Computed values

trigonal Ti$_3$Hf$_3$TeS$_5$Se$_6$ (P3), distant pair | HSEsol | calculated largest energy gap near the Fermi level 0.380 eV | calculated energy gap between occupied and unoccupied states 0.380 eV
tetragonal Ag$_2$SrTe$_2$ (I4/mmm), (100) surface plane, slab thickness = 4.2 Å | PBEsol | IP 3.69 eV
monoclinic WScN$_3$ (P2$_1$/m), (001) surface plane, slab thickness = 7.5 Å | r2SCAN | surface formation energy 1.10 J m-2
Cs2RhF4Cl2 (I4/mmm), (100) surface, 13.8 Å film | PBEsol | workfunction 6.22 eV
iron monosilicide, thin (110)-oriented layer, roughly 14 Å in thickness, outermost Fe sites occupied by Os | TASK | electronic density of states near the Fermi level (within about 0.2 eV) 0.291 states/eV per atom
InGa4BP6 (P3m1), neutral P-on-Ga antisite (site 3 of 4), 48-atom cell | r2SCAN | mean outward relaxation of the nearest neighbours around the defect 0.017 Å | maximum atomic displacement in the host lattice 0.053 Å
trigonal Al$_3$AuCa$_3$Ge$_2$ (P31m), neutral Al-site vacancy (VAl), 27 atoms per supercell, pure elements as reference | r2SCAN+SOC (remark: doubtful: it includes the strain energy of another functional's geometry) | ΔE$_f$ 1.31 eV
BaCd2 (Imma), Rb substituting for Ba, 1 in 8 | PBEsol | substitutional energy 1.11 eV
tetragonal SnGe$_3$Si$_6$ (I-4m2), Ga dopant on a Si site (GaSi) (next to 2 Ge and 2 Si), on 1 of 30 sublattice sites | r2SCAN | lattice parameter a 3.966 Å | c lattice constant 28.25 Å | average distance from the dopant site to its 4 nearest neighbors 2.424 Å | per-atom volume change ΔV/V$_0$ 0.280 %
Hf2NbGa, (110) film, about 7 Å thick, with Al for the outermost Ga | LDA | electronic density of states near the Fermi level (within about 0.2 eV) 1.063 states/eV per atom
hexagonal Sn$_6$Fe$_6$Ti (P6/mmm), In dopant on a Sn site (InSn) (site 1 of 3), on 1 of 18 sublattice sites | PBEsol+DMFT (remark: not the ground state) | largest paramagnetic-state d-shell local moment at long times 1.679 Bohr magnetons | largest instantaneous d-shell magnetic moment 2.258 Bohr magnetons
hexagonal Ni$_3$Ti$_3$GeSi$_2$ (P-62m) | vdW-DF2 | electronic density of states near the Fermi level (within about 0.2 eV) 0.646 states/eV per atom